## monoclinic Sn2O3 (tin sesquioxide) (P21/c), -2.25% isotropic strain within the (001) plane
r2SCAN results
remark: without LO-TO splitting
top zone-centre optical mode: 660 cm^-1

## tetragonal KNaCdSe2 (potassium sodium cadmium selenide) (I-4m2)
r2SCAN results
V/N: 28.3 Å3/atom